Simulation summary

Within r2SCAN molecular dynamics, one impact of a neutral 25 eV H atom on rearranged form of amorphous SiO2 with F (incident along the normal, aimed at a point 0.1 Å from the highest Si atom, on a line that passes 0.89 Å from F 0.8 Å above the top and 0.10 Å from Si 0.4 Å below the top, slab at 0 K) (remark: one trajectory, not a mean; a learned potential made the glass) is found to have an energy of the most energetic F recoil in the target of 0.62 eV.

Within r2SCAN molecular dynamics, one impact of a neutral 50 eV Ar atom on surface-fluorinated monoclinic HfO₂(1̄11) (F areal density 18.3 nm⁻²) (incident along the normal, aimed at a point 0.1 Å from the middle of the widest gap between the top atoms, on a line that passes 1.73 Å from F 1.0 Å above the top and 1.85 Å from F 0.3 Å above the top, slab at 0 K) (remark: one trajectory, not a mean) is found to have an energy of the most energetic F recoil in the target of 8.35 eV.